Relaxed structures from a DFT study of an adlayer of iPr-dad on Ni/Si-terminated NiSi(010) (axes b < a < c)

They can include metastable forms and reference structures, such as a clean host or a free molecule. Learned potentials proposed many of the starting structures, and made any amorphous part.

A slab (C24H48N6Ni60Si60), relaxed in rev-vdW-DF2 with the first 48 atoms held:
198
Lattice="15.2252 0 0 -4.7476 11.3801 0 0 0 27.5" pbc="T T F"
Ni 6.304 1.151 6
Ni 13.917 1.151 6
Ni 0.941 2.584 6
Ni 8.554 2.584 6
Si 3.21 2.788 6
Si 10.822 2.788 6
Si -1.292 3.429 6
Si 6.32 3.429 6
Ni 2.184 4.944 6
Ni 9.797 4.944 6
Ni 4.434 6.378 6
Ni 12.046 6.378 6
Si -0.91 6.582 6
Si 6.702 6.582 6
Si 2.2 7.222 6
Si 9.813 7.222 6
Ni -1.936 8.738 6
Ni 5.677 8.738 6
Ni 0.314 10.171 6
Ni 7.926 10.171 6
Si 2.582 10.375 6
Si 10.195 10.375 6
Si -1.92 11.015 6
Si 5.693 11.015 6
Si 4.785 0.365 7.682
Si 12.397 0.365 7.682
Si 0.283 1.005 7.682
Si 7.895 1.005 7.682
Ni 2.552 1.209 7.682
Ni 10.164 1.209 7.682
Ni 4.801 2.643 7.682
Ni 12.414 2.643 7.682
Si 0.665 4.158 7.682
Si 8.277 4.158 7.682
Si 3.775 4.798 7.682
Si 11.388 4.798 7.682
Ni -1.569 5.003 7.682
Ni 6.044 5.003 7.682
Ni 0.681 6.436 7.682
Ni 8.294 6.436 7.682
Si 4.157 7.952 7.682
Si 11.77 7.952 7.682
Si -0.345 8.592 7.682
Si 7.268 8.592 7.682
Ni 1.924 8.796 7.682
Ni 9.537 8.796 7.682
Ni -3.439 10.229 7.682
Ni 4.174 10.229 7.682
Ni 6.277 1.161 9.347
Ni 0.952 2.569 9.345
Si 3.225 2.789 9.347
Si 10.777 2.869 9.268
Si -1.275 3.43 9.33
Ni 9.765 4.974 9.343
Si -0.941 6.581 9.333
Si 2.249 7.207 9.341
Ni 5.672 8.682 9.344
Si 2.542 10.355 9.331
Si 5.73 10.933 9.257
Ni 13.921 1.145 9.364
Ni 8.506 2.611 9.363
Si 6.319 3.481 9.388
Ni 2.215 4.922 9.402
Ni 4.436 6.353 9.435
Ni 12.013 6.398 9.402
Si 6.69 6.543 9.368
Si 9.767 7.25 9.379
Ni -1.951 8.736 9.417
Ni 7.934 10.122 9.352
Ni 0.277 10.169 9.385
Si 10.201 10.35 9.389
Si -1.957 11.017 9.381
Ni 10.155 1.221 10.768
Si 12.315 0.391 10.909
Ni 12.364 2.661 10.911
Ni 4.218 10.221 10.922
Si 4.737 0.416 11.036
Si 0.291 1.026 11.049
Si 7.891 0.968 10.966
Ni 4.846 2.676 11.021
Si 0.639 4.165 10.972
Si 11.404 4.749 10.99
Ni 0.713 6.438 10.955
Si 11.67 8.023 11.048
Si -0.269 8.508 11.021
Ni 1.996 8.725 11.048
Ni 2.552 1.236 11.066
Si 8.303 4.188 11.079
Si 3.829 4.768 11.134
Ni -1.534 5.006 11.061
Ni 8.255 6.459 11.063
Si 4.225 7.99 11.111
Si 7.161 8.607 11.129
Ni 9.462 8.766 11.122
Ni -3.485 10.294 11.144
Ni 6.107 4.981 11.25
Ni -1.948 8.738 12.437
Ni 0.342 10.114 12.436
Ni 13.772 1.203 12.456
Ni 8.613 2.466 12.467
Ni 11.985 6.347 12.454
Ni 7.775 10.281 12.512
Si 2.605 10.431 12.513
Ni 6.277 1.032 12.595
Ni 0.869 2.566 12.622
Si -1.273 3.435 12.606
Ni 9.892 4.72 12.59
Ni 2.085 4.8 12.59
Ni 4.375 6.41 12.624
Si -0.984 6.671 12.641
Si 9.987 10.51 12.601
Si 5.656 11.236 12.589
Si 10.877 2.608 12.72
Si 3.184 2.766 12.68
Si 6.642 6.751 12.72
Si 9.812 7.006 12.702
Si -1.786 10.996 12.741
Si 6.448 3.272 12.772
Si 2.179 7.087 12.764
Ni 5.578 8.882 12.871
N -0.195 3.732 14.043
C 0.722 4.875 14.098
C 3.77 1.771 14.25
C 0.115 6.286 14.211
N 1.189 7.283 14.247
N 3.022 0.517 14.27
C 5.306 1.702 14.275
N 9.101 6.945 14.325
N 5.855 3.042 14.423
C 7.625 6.939 14.415
H 11.653 7.847 14.845
N 6.223 8.932 14.798
H 1.43 4.7 14.922
H 11.725 6.069 14.918
H 12.117 0.023 14.988
H 5.675 1.005 15.05
H 14.237 2.076 14.999
H 7.309 6.042 14.989
H 3.268 8.998 14.964
H 1.684 9.808 15.017
H -3.583 9.937 14.965
H 3.464 2.363 15.136
H -0.513 6.414 15.119
C 7.131 8.11 15.195
H 8.361 2.443 15.338
C -0.615 3.069 15.321
H 12.601 3.913 15.293
H -1.029 9.401 15.275
H 5.024 10.554 15.308
H 0.566 0.175 15.373
C 11.345 6.971 15.431
H 6.887 4.435 15.519
C 2.319 9.069 15.523
C 9.833 6.9 15.612
C 1.634 7.711 15.583
C -2.023 11.311 15.596
C 6.454 3.438 15.698
H 3.451 6.511 15.685
C -3.456 10.782 15.66
H 1.419 2.442 15.762
H 9.683 4.748 15.829
C 5.869 10.022 15.772
C 13.453 3.816 15.984
C -1.028 10.222 16.013
C 7.025 11.007 15.955
C 7.601 2.513 16.134
H -0.008 10.625 16.073
H 0.715 7.823 16.19
H 9.551 7.795 16.205
H 7.588 8.268 16.184
H 2.814 0.764 16.319
C 0.545 2.853 16.286
H -1.465 4.822 16.31
C 2.55 6.699 16.296
H 7.237 1.497 16.352
C 9.475 5.652 16.427
H 11.829 7.031 16.42
H 4.595 4.263 16.483
H 2.046 5.74 16.473
H 2.543 9.433 16.538
H 7.88 10.526 16.457
H 11.439 0.474 16.575
H 8.419 5.631 16.734
H -3.693 10.423 16.675
C 5.393 3.575 16.796
H 0.841 3.786 16.79
H 13.108 3.261 16.872
H 4.941 2.596 17.026
H 8.079 2.901 17.047
H 4.703 8.624 16.98
H -1.296 9.807 16.999
H 0.242 2.137 17.065
C 5.417 9.446 17.116
H 10.084 5.615 17.343
H 2.864 7.093 17.276
H 5.847 3.958 17.724
H 6.27 9.072 17.703
H 4.93 10.236 17.709

A slab (C32H64N8Ni60Si60), relaxed in rev-vdW-DF2 with the first 48 atoms held:
224
Lattice="15.2252 0 0 -4.7476 11.3801 0 0 0 27.5" pbc="T T F"
Ni 6.304 1.151 6
Ni 13.917 1.151 6
Ni 0.941 2.584 6
Ni 8.554 2.584 6
Si 3.21 2.788 6
Si 10.822 2.788 6
Si -1.292 3.429 6
Si 6.32 3.429 6
Ni 2.184 4.944 6
Ni 9.797 4.944 6
Ni 4.434 6.378 6
Ni 12.046 6.378 6
Si -0.91 6.582 6
Si 6.702 6.582 6
Si 2.2 7.222 6
Si 9.813 7.222 6
Ni -1.936 8.738 6
Ni 5.677 8.738 6
Ni 0.314 10.171 6
Ni 7.926 10.171 6
Si 2.582 10.375 6
Si 10.195 10.375 6
Si -1.92 11.015 6
Si 5.693 11.015 6
Si 4.785 0.365 7.682
Si 12.397 0.365 7.682
Si 0.283 1.005 7.682
Si 7.895 1.005 7.682
Ni 2.552 1.209 7.682
Ni 10.164 1.209 7.682
Ni 4.801 2.643 7.682
Ni 12.414 2.643 7.682
Si 0.665 4.158 7.682
Si 8.277 4.158 7.682
Si 3.775 4.798 7.682
Si 11.388 4.798 7.682
Ni -1.569 5.003 7.682
Ni 6.044 5.003 7.682
Ni 0.681 6.436 7.682
Ni 8.294 6.436 7.682
Si 4.157 7.952 7.682
Si 11.77 7.952 7.682
Si -0.345 8.592 7.682
Si 7.268 8.592 7.682
Ni 1.924 8.796 7.682
Ni 9.537 8.796 7.682
Ni -3.439 10.229 7.682
Ni 4.174 10.229 7.682
Ni 13.917 1.143 9.345
Si 3.171 2.78 9.339
Si 10.825 2.806 9.328
Si -1.297 3.424 9.347
Si 6.331 3.436 9.343
Si 9.833 7.204 9.327
Ni 7.95 10.146 9.346
Si 5.697 10.952 9.304
Ni 6.289 1.136 9.386
Ni 0.911 2.574 9.412
Ni 8.546 2.579 9.364
Ni 2.173 4.948 9.375
Ni 9.799 4.942 9.369
Ni 4.425 6.371 9.385
Ni 12.043 6.386 9.395
Si 6.692 6.53 9.357
Si -0.909 6.574 9.364
Si 2.198 7.22 9.354
Ni -1.952 8.748 9.369
Ni 5.655 8.703 9.365
Ni 0.3 10.179 9.367
Si 2.603 10.346 9.382
Si 10.235 10.403 9.373
Si -1.957 11.028 9.387
Ni 10.183 1.172 10.877
Si 7.31 8.541 10.935
Ni 9.578 8.793 10.949
Si 4.686 0.437 11
Si 12.439 0.364 10.996
Si 7.914 0.932 10.982
Ni 12.424 2.611 11.028
Ni 4.797 2.699 10.979
Si 0.631 4.224 11.023
Si 8.258 4.208 10.991
Si 11.444 4.725 11.002
Si 3.778 4.758 11.035
Si -0.325 8.571 10.982
Ni 1.956 8.799 11.04
Si 0.224 0.969 11.109
Ni 2.526 1.222 11.106
Ni -1.549 4.995 11.057
Ni 6.062 4.966 11.095
Ni 0.679 6.481 11.079
Ni 8.311 6.45 11.07
Si 4.113 7.976 11.06
Si 11.738 8.022 11.063
Ni 4.144 10.241 11.217
Ni -3.468 10.303 11.154
Ni 8.594 2.524 12.338
Ni 0.206 10.17 12.409
Ni 6.254 1.104 12.502
Ni 0.798 2.614 12.508
Ni 9.848 4.77 12.522
Ni 4.415 6.33 12.48
Ni 12.019 6.34 12.455
Ni -1.941 8.838 12.527
Ni 7.88 10.03 12.489
Si 5.867 11.084 12.547
Si 3.097 2.852 12.647
Ni 2.138 4.913 12.559
Si 6.646 6.691 12.568
Si -1.005 6.758 12.611
Si 9.872 7.08 12.645
Ni 5.678 8.781 12.57
Si 10.828 2.618 12.675
Si 6.489 3.319 12.668
Si -1.367 3.379 12.701
Si 2.268 7.178 12.71
Ni 13.864 1.023 12.783
Si 10.112 10.268 12.781
Si 2.373 10.385 12.795
Si -1.773 11.159 12.929
N 11.064 1.075 13.922
N 6.839 7.767 14.034
C 7.946 8.727 14.043
C 5.449 2.04 14.215
C 3.926 2.091 14.223
C 9.35 8.141 14.199
N 10.273 9.266 14.234
C 12.439 0.865 14.321
N 12.929 3.298 14.264
N 2.037 9.532 14.34
N 3.312 0.774 14.419
N 6.078 3.352 14.408
H 8.858 4.211 14.442
C 2.508 8.147 14.418
H 3.624 8.192 14.373
H 4.468 6.39 14.46
H 9.124 1.253 14.633
C 13.311 1.941 14.555
H 12.207 6.042 14.703
H -0.693 9.283 14.939
H 7.765 9.426 14.877
H 7.879 11.318 14.859
H 0.736 1.187 15.029
H 5.83 1.329 14.964
H -0.576 5.437 14.955
H 7.675 5.402 15.001
H 4.845 10.293 15.036
H 0.813 11.018 15.012
C 10.109 1.027 15.094
H 3.628 2.762 15.053
H 9.457 7.526 15.116
H 10.933 4.906 15.172
H 5.75 5.415 15.182
H -3.722 10.516 15.194
H 14.129 1.798 15.27
H 7.685 2.364 15.329
C 8.153 4.452 15.261
C 5.216 6.362 15.287
C 6.103 7.582 15.324
H -2.72 8.21 15.296
C 7.138 3.326 15.44
C 11.933 5.265 15.442
H 5.454 8.468 15.437
C 1.24 10.103 15.442
C 12.965 4.154 15.473
C 10.893 9.659 15.485
H 10.531 3.063 15.73
H -0.12 3.915 15.743
C -0.873 4.715 15.735
C 2.229 7.398 15.69
C 5.312 11.018 15.719
C 2.706 0.627 15.754
H 1.651 2.522 15.755
N 2.103 6.131 15.776
C 0.007 9.257 15.79
C 1.417 1.449 15.854
H -2.257 10.94 15.87
H 0.209 8.198 15.992
H 6.318 10.664 15.991
C -3.418 8.58 16.061
C 10.423 2.063 16.159
H 8.737 4.602 16.183
H 4.626 6.33 16.204
H 9.281 10.954 16.237
H 12.711 3.481 16.312
H 7.357 0.093 16.428
H 11.892 5.744 16.431
H 11.211 7.734 16.431
H 7.729 6.745 16.561
C 6.99 7.556 16.576
H 2.235 8.018 16.599
C 9.923 10.131 16.58
H 4.722 11.051 16.643
H 11.348 1.802 16.697
H 3.694 4.279 16.713
H -0.856 5.237 16.705
H 7.516 8.507 16.722
H -0.494 9.672 16.677
C 2.082 10.535 16.659
H 4.617 0.552 16.83
H 0.903 1.3 16.818
C 3.623 0.997 16.925
H 9.603 2.087 16.893
C 6.555 3.342 16.856
H -2.841 8.972 16.914
H 9.288 9.301 16.921
H 2.841 9.796 16.946
H 3.736 2.083 17.028
H 5.802 2.554 16.985
H 1.215 4.728 16.976
H 6.09 4.31 17.089
C 1.956 5.526 17.118
H 6.339 7.405 17.452
H 10.49 10.486 17.455
H 1.445 10.715 17.539
H 7.358 3.164 17.59
C 3.243 4.823 17.554
H 3.169 0.628 17.86
H 3.985 5.54 17.939
H 0.513 6.956 17.948
C 1.44 6.438 18.235
H 3.023 4.108 18.361
H 2.181 7.196 18.535
H 1.226 5.827 19.125

A slab (C32H64N8Ni60Si60), relaxed in rev-vdW-DF2 with the first 48 atoms held:
224
Lattice="15.2252 0 0 -4.7476 11.3801 0 0 0 27.5" pbc="T T F"
Ni 6.304 1.151 6
Ni 13.917 1.151 6
Ni 0.941 2.584 6
Ni 8.554 2.584 6
Si 3.21 2.788 6
Si 10.822 2.788 6
Si -1.292 3.429 6
Si 6.32 3.429 6
Ni 2.184 4.944 6
Ni 9.797 4.944 6
Ni 4.434 6.378 6
Ni 12.046 6.378 6
Si -0.91 6.582 6
Si 6.702 6.582 6
Si 2.2 7.222 6
Si 9.813 7.222 6
Ni -1.936 8.738 6
Ni 5.677 8.738 6
Ni 0.314 10.171 6
Ni 7.926 10.171 6
Si 2.582 10.375 6
Si 10.195 10.375 6
Si -1.92 11.015 6
Si 5.693 11.015 6
Si 4.785 0.365 7.682
Si 12.397 0.365 7.682
Si 0.283 1.005 7.682
Si 7.895 1.005 7.682
Ni 2.552 1.209 7.682
Ni 10.164 1.209 7.682
Ni 4.801 2.643 7.682
Ni 12.414 2.643 7.682
Si 0.665 4.158 7.682
Si 8.277 4.158 7.682
Si 3.775 4.798 7.682
Si 11.388 4.798 7.682
Ni -1.569 5.003 7.682
Ni 6.044 5.003 7.682
Ni 0.681 6.436 7.682
Ni 8.294 6.436 7.682
Si 4.157 7.952 7.682
Si 11.77 7.952 7.682
Si -0.345 8.592 7.682
Si 7.268 8.592 7.682
Ni 1.924 8.796 7.682
Ni 9.537 8.796 7.682
Ni -3.439 10.229 7.682
Ni 4.174 10.229 7.682
Si 10.781 2.804 9.315
Si -1.268 3.414 9.315
Ni 2.189 4.926 9.35
Ni 12.015 6.37 9.336
Si -0.955 6.588 9.299
Si 6.688 6.608 9.331
Si 2.231 7.212 9.334
Si -1.923 10.996 9.342
Ni 6.314 1.147 9.413
Ni 13.92 1.132 9.353
Ni 0.942 2.561 9.383
Ni 8.538 2.581 9.377
Si 3.224 2.768 9.375
Si 6.309 3.41 9.35
Ni 9.767 4.957 9.378
Ni 4.435 6.375 9.367
Si 9.805 7.259 9.384
Ni -1.962 8.719 9.375
Ni 5.672 8.748 9.352
Ni 7.906 10.146 9.395
Ni 0.321 10.19 9.382
Si 10.169 10.335 9.364
Si 2.608 10.394 9.362
Si 5.681 11.028 9.366
Ni 12.412 2.669 10.917
Ni 0.659 6.411 10.928
Si -0.263 8.533 10.938
Si 4.742 0.411 11.046
Si 12.376 0.402 10.986
Si 0.305 0.919 11.03
Ni 2.541 1.181 11.04
Si 0.598 4.176 10.978
Si 8.227 4.198 11.037
Si 3.813 4.752 11.008
Si 11.391 4.844 11.02
Ni -1.575 5.006 10.994
Ni 6.061 4.997 10.996
Ni 8.272 6.478 10.993
Si 4.171 8.038 11.018
Ni 1.966 8.816 10.991
Ni -3.45 10.204 11.029
Si 7.971 0.984 11.057
Ni 10.232 1.222 11.088
Ni 4.803 2.657 11.123
Si 11.698 7.908 11.061
Si 7.249 8.547 11.091
Ni 4.199 10.283 11.104
Ni 9.561 8.764 11.182
Ni 2.13 4.929 12.448
Ni 4.336 6.38 12.441
Ni -1.873 8.561 12.398
Ni 0.293 10.119 12.434
Ni 6.336 1.032 12.535
Ni 13.883 1.128 12.477
Ni 0.785 2.594 12.495
Ni 8.639 2.574 12.513
Si 2.204 7.168 12.525
Ni 7.937 10.181 12.459
Si 3.036 2.851 12.603
Si 10.911 2.994 12.603
Si -1.415 3.417 12.637
Ni 9.703 4.936 12.577
Si -1.894 10.814 12.612
Si 6.463 3.329 12.676
Ni 12.003 6.349 12.695
Si -0.871 6.52 12.657
Si 6.588 6.565 12.662
Ni 5.634 8.693 12.702
Si 5.784 11.014 12.717
Si 9.78 7.175 12.821
Si 2.57 10.283 12.772
Si 10.21 10.478 12.774
N 12.395 3.66 13.988
N 6.48 4.21 14.198
C 7.141 5.504 14.22
N -2.554 10.833 14.231
C 12.003 5.025 14.269
C 8.674 5.57 14.271
N -0.864 5.776 14.286
N 3.07 9.48 14.317
H 13.6 1.191 14.36
N 9.045 6.985 14.401
N 5.511 11.026 14.447
H 8.43 1.845 14.492
C -2.259 6.02 14.507
C 4.323 8.882 14.528
C -3.944 10.427 14.466
H 1.706 4.786 14.593
C 5.531 9.594 14.564
H 11.848 1.108 14.711
H 11.045 5.111 14.782
H 4.133 5.457 14.783
H 11.233 9.363 14.767
H 4.917 3.056 14.904
H 1.104 8.976 14.851
H -0.61 10.817 14.854
H 10.088 2.326 14.952
H 4.316 7.88 14.965
H 6.409 9.128 15.021
C 12.801 1.494 15.082
H 9.068 4.939 15.099
H 6.766 6.049 15.095
H -2.54 6.879 15.116
H 0.614 6.906 15.25
C 9.214 1.754 15.276
C 12.799 2.986 15.285
C 5.552 3.875 15.296
H 6.311 0.059 15.425
C 0.063 5.967 15.432
H 9.159 8.767 15.44
C 2.031 9.295 15.377
C -1.597 10.855 15.357
C 9.535 0.302 15.546
H 0.367 0.961 15.457
H 3.055 1.645 15.499
H -1.386 3.327 15.452
C 1.071 4.829 15.498
H 0.567 3.852 15.576
H -1.537 8.716 15.6
C -4.506 11.248 15.587
H 3.828 11.166 15.62
C 4.617 5.025 15.678
C 9.107 7.691 15.687
H 11.265 7.599 15.93
H 13.038 0.959 16.006
H 2.596 7.247 15.961
H 6.94 7.727 16.132
C 1.699 10.598 16.124
C 3.129 0.775 16.172
H 8.816 2.234 16.181
H 5.144 5.825 16.222
C -1.723 9.604 16.225
H 6.76 2.389 16.337
H 3.828 4.643 16.342
H 10.927 3.205 16.438
H 1.731 4.955 16.37
C 2.405 8.232 16.409
C 6.276 3.352 16.541
C 11.999 3.413 16.521
C 10.361 7.327 16.487
C 7.898 7.487 16.611
N 10.243 10.695 16.636
H 12.122 4.479 16.744
H 10.385 6.245 16.701
H -2.721 9.523 16.678
H 0.768 10.462 16.687
H 4.058 0.869 16.758
C -0.634 6.079 16.791
C 10.242 0.093 16.894
H 2.287 0.806 16.874
H 7.045 4.069 16.872
H -1.355 6.902 16.857
H 2.478 10.856 16.857
H 11.165 0.678 16.981
H -0.435 2.126 17.032
H 7.851 6.452 16.986
H 3.3 8.535 16.977
H -0.987 9.612 17.044
H 5.743 10.411 17.044
H -1.148 5.142 17.05
H 1.575 8.128 17.123
H 12.38 2.846 17.384
H 5.562 3.21 17.369
H 10.385 7.874 17.44
H 8.012 8.152 17.482
H 0.134 6.25 17.561
H 9.568 0.399 17.711
H 13.423 0.055 17.757
C 14.532 0.073 17.803
C -0.234 1.529 17.931
H 0.846 1.584 18.136
H -0.755 2.009 18.773
H 9.795 9.633 18.997
H -3.943 10.603 19.13
C 10.185 10.658 19.051
H 9.796 11.137 19.962

A slab (C32H64N8Ni60Si60), relaxed in rev-vdW-DF2 with the first 48 atoms held:
224
Lattice="15.2252 0 0 -4.7476 11.3801 0 0 0 27.5" pbc="T T F"
Ni 6.304 1.151 6
Ni 13.917 1.151 6
Ni 0.941 2.584 6
Ni 8.554 2.584 6
Si 3.21 2.788 6
Si 10.822 2.788 6
Si -1.292 3.429 6
Si 6.32 3.429 6
Ni 2.184 4.944 6
Ni 9.797 4.944 6
Ni 4.434 6.378 6
Ni 12.046 6.378 6
Si -0.91 6.582 6
Si 6.702 6.582 6
Si 2.2 7.222 6
Si 9.813 7.222 6
Ni -1.936 8.738 6
Ni 5.677 8.738 6
Ni 0.314 10.171 6
Ni 7.926 10.171 6
Si 2.582 10.375 6
Si 10.195 10.375 6
Si -1.92 11.015 6
Si 5.693 11.015 6
Si 4.785 0.365 7.682
Si 12.397 0.365 7.682
Si 0.283 1.005 7.682
Si 7.895 1.005 7.682
Ni 2.552 1.209 7.682
Ni 10.164 1.209 7.682
Ni 4.801 2.643 7.682
Ni 12.414 2.643 7.682
Si 0.665 4.158 7.682
Si 8.277 4.158 7.682
Si 3.775 4.798 7.682
Si 11.388 4.798 7.682
Ni -1.569 5.003 7.682
Ni 6.044 5.003 7.682
Ni 0.681 6.436 7.682
Ni 8.294 6.436 7.682
Si 4.157 7.952 7.682
Si 11.77 7.952 7.682
Si -0.345 8.592 7.682
Si 7.268 8.592 7.682
Ni 1.924 8.796 7.682
Ni 9.537 8.796 7.682
Ni -3.439 10.229 7.682
Ni 4.174 10.229 7.682
Si -1.303 3.375 9.314
Si 6.325 3.38 9.299
Ni 9.805 4.932 9.323
Ni 12.048 6.364 9.33
Si -0.912 6.595 9.331
Si 6.614 6.647 9.259
Si 9.893 7.242 9.308
Ni 5.653 8.769 9.334
Si 2.547 10.371 9.312
Ni 6.288 1.124 9.373
Ni 13.916 1.119 9.403
Ni 0.929 2.55 9.402
Ni 8.566 2.552 9.367
Si 3.181 2.767 9.357
Si 10.822 2.78 9.354
Ni 2.178 4.938 9.39
Ni 4.397 6.395 9.415
Si 2.216 7.231 9.364
Ni -1.941 8.716 9.398
Ni 0.296 10.161 9.369
Ni 7.906 10.178 9.425
Si 10.192 10.364 9.366
Si -1.947 11.013 9.382
Si 5.725 11.06 9.361
Ni 8.292 6.46 10.725
Si 8.206 4.189 10.914
Ni -1.62 4.975 10.917
Ni 6.071 4.987 10.908
Ni 4.162 10.293 10.921
Si 4.717 0.375 11.021
Si 7.955 1.004 11.035
Ni 4.783 2.654 10.988
Si 0.579 4.184 10.99
Si 3.83 4.742 11.021
Si 11.348 4.867 11.043
Ni 0.673 6.442 11.032
Si -0.249 8.568 11.003
Ni 9.555 8.79 11.024
Si 12.372 0.429 11.096
Si 0.35 0.916 11.063
Ni 12.36 2.721 11.058
Si 11.72 7.876 11.096
Si 7.238 8.513 11.077
Ni 2.011 8.783 11.087
Ni -3.426 10.175 11.077
Ni 2.589 1.163 11.16
Ni 10.212 1.219 11.152
Si 4.447 8.107 11.224
Ni 6.264 1.136 12.406
Ni 2.149 4.878 12.436
Ni 9.555 5.035 12.447
Ni 13.941 1.176 12.512
Ni 0.943 2.588 12.474
Ni 8.446 2.648 12.507
Ni 4.601 6.311 12.491
Si 2.468 7.062 12.467
Ni -1.868 8.501 12.5
Ni 0.275 10.147 12.518
Ni 7.946 10.124 12.493
Si 6.291 3.417 12.638
Si -1.014 6.386 12.611
Si 6.988 6.373 12.623
Si 9.709 7.242 12.633
Si 2.556 10.47 12.61
Si 5.691 10.699 12.584
Si 3.234 2.837 12.736
Si 10.674 3.019 12.667
Si -1.192 3.479 12.677
Si -1.915 10.81 12.748
Ni 11.868 6.288 12.817
Si 10.214 10.45 12.752
Ni 6.022 8.4 13.043
N -1.082 5.005 13.998
N 11.682 3.453 14.125
N 3.389 10.331 14.142
N 4.15 2.844 14.279
C 5.285 3.775 14.3
H 4.95 4.84 14.273
N -4.203 10.281 14.318
C 4.73 10.917 14.292
H 11.559 0.739 14.38
C 11.665 4.857 14.398
H 0.897 4.652 14.45
C 12.877 5.557 14.48
C -2.824 10.783 14.5
H 9.424 0.599 14.586
H 13.213 1.285 14.639
H 0.672 9.65 14.652
H 8.285 10.047 14.829
H 1.833 8.299 14.853
H 9.014 8.424 14.881
H 1.925 0.405 14.962
C -0.018 4.852 15.047
H 10.824 5.258 14.98
H -1.901 8.815 14.959
N 5.757 8.885 14.998
C 12.203 1.262 15.096
H 6.233 0.649 15.248
H 2.331 2.423 15.184
H -2.254 6.404 15.164
H 4.379 6.678 15.187
H 0.135 7.012 15.175
C 1.49 9.249 15.292
C 5.421 10.088 15.308
H 9.537 2.392 15.418
C 11.703 2.661 15.376
H -0.463 2.751 15.371
C 6.247 3.63 15.431
C 8.965 9.39 15.406
C -2.116 9.816 15.414
C 2.647 10.219 15.412
H 6.732 2.643 15.536
C 3.326 2.783 15.519
H 2.803 4.903 15.464
C 10.342 9.992 15.602
C 0.167 6.135 15.839
H 6.727 7.225 15.816
C 6.946 0.192 15.952
H 12.258 0.669 16.021
H 14.645 0.703 16.045
H 12.428 3.156 16.04
C -0.283 3.664 15.957
H 4.055 0.804 16.068
H 7.803 0.871 16.077
C 10.355 2.675 16.1
C 5.919 7.915 16.103
H 10.936 9.21 16.11
C 3.151 4.146 16.182
N 6.538 4.604 16.206
H 8.981 5.599 16.221
C 4.614 7.124 16.163
H 3.342 9.777 16.15
H 1.064 9.051 16.285
H 5.511 10.451 16.342
H 1.14 6.132 16.35
H 8.515 9.215 16.391
C 3.877 1.781 16.529
H 10.136 3.678 16.48
H 3.781 7.784 16.453
C 10.317 11.203 16.547
H 0.584 3.481 16.605
H -1.145 3.859 16.613
H 4.105 4.484 16.598
H -0.615 6.242 16.607
N -1.896 10.075 16.642
H 0.851 0.067 16.9
H 6.451 0.09 16.931
H 4.717 6.324 16.902
H -0.763 8.315 16.939
H 10.362 1.981 16.957
H 4.82 2.144 16.964
H 2.436 4.079 17.016
H 8.014 3.395 17.132
C 8.561 5.489 17.233
C 7.512 4.375 17.268
H 3.159 1.633 17.351
H -3.121 7.722 17.359
H 9.698 10.976 17.43
H 8.11 6.452 17.51
C 6.177 8.506 17.493
C -1.375 9.029 17.518
H 7.011 9.219 17.529
H 9.379 5.282 17.941
H 5.281 9.007 17.892
C -2.547 8.256 18.133
H 6.409 7.68 18.18
H 0.311 10.248 18.166
C 6.78 4.348 18.613
H -3.232 8.948 18.649
C -0.513 9.667 18.605
H 6.061 3.517 18.654
H 6.224 5.286 18.768
H -2.181 7.519 18.864
H -1.121 10.356 19.211
H -0.084 8.899 19.267
H 7.496 4.229 19.44
